First-principles data

The reaction RuCpEt(CO)2 → Ru(C5H5)(CO)2* + Et* (RuCpEt(CO)2 = dicarbonyl(cyclopentadienyl)(ethyl)ruthenium) on bare TiN(100) slab (1.16 nm² cell) was studied in optB88-vdW//r²SCAN+rVV10 (remark: r2SCAN+rVV10 missed its lab check on barriers; a structure isn't fully relaxed), where its transition-state energy relative to the adsorbed state equals 1.23 eV and its E_TS − E(separated reactants) equals -0.29 eV. The reaction O-H* + HfCp(NMe2)3 → O-Hf(C5H5)(NMe2)2* + HNMe2 (HfCp(NMe2)3 = (cyclopentadienyl)tris(dimethylamido)hafnium) at a full inhibitor layer of trimethoxy(phenyl)silane (bound by SiPh(OMe)3 + H* → SiC8H11O2* + CH4O; 2.5 per nm²), less one molecule per cell, on a-HfO2 (6.7 OH/nm²) (1.19 nm² cell, gas at 10 Pa) was studied in transition-state theory on rev-vdW-DF2//r²SCAN+rVV10 (remark: not checked against measurements; a surface atom is drawn up, over an unknown barrier; an unconfirmed saddle; one patch of a glass that a learned potential made; the reference layer relaxed to a lower form; the top may be a constrained point on the way into the layer; with estimated vibrations), where its log₁₀ of the net reaction rate per surface site (s⁻¹) at 150 °C, side reactions ignored equals -11.0, its log₁₀ of the net reaction rate per surface site (s⁻¹) at 250 °C, side reactions ignored equals -9.8 and its log₁₀ of the net reaction rate per surface site (s⁻¹) at 350 °C, side reactions ignored equals -8.9. Within transition-state theory on rev-vdW-DF2//r²SCAN+rVV10, the reaction O-[C3H9Si]* + Si(OH)(OtBu)3 → O-Si(OtBu)3* + [C3H9Si]OH (Si(OH)(OtBu)3 = tris(tert-butoxy)(hydroxy)silane) at a full inhibitor layer of (dimethylamino)trimethylsilane (bound by SiMe3(NMe2) + H* → SiC3H9* + C2H7N; 2.8 per nm²), less one molecule per cell, on a-SiO2 (4.1 OH/nm²) (1.45 nm² cell, gas at 10 Pa) (remark: not checked against measurements; a higher saddle may lie on the way; one patch of a glass that a learned potential made; the slab has a lower form; with estimated vibrations) is found to have a log10[k(250 °C)/s⁻¹] for the adsorbed precursor state reacting of -20.9. Within r²SCAN+rVV10, the reaction Ru(C5H5)* + H2 → RuH(C5H5)* + H* (with that H on an atom that held the fragment) on β-Si3N4(0001) with 6.0 OH and 6.0 NH per nm², carrying the product of O-H* + RuCp2 → O-Ru(C5H5)* + CpH (1.50 nm² cell) (remark: not checked against measurements; a higher saddle may lie on the way; an unconfirmed saddle; the slab has a lower form) is found to have a transition-state energy relative to the adsorbed state of 0.99 eV and an E_TS − E(separated reactants) of 0.42 eV.